Calculated properties

DFT (r2SCAN) predicts that Ni at the symmetric [1-210] tilt grain boundary with (10-13) boundary plane in hcp Ru (solute at the Ru site with the most free volume, 1 atom per 0.67 nm²) (remark: this method missed its lab check) has a segregation energy relative to a substitutional site in bulk Ru (negative = favorable segregation) of -0.04 eV.